Compound, Space group, Functional, Formation energy [eV/atom]
Ce3Ag4Sn4, #71, DFT (r2SCAN), -0.6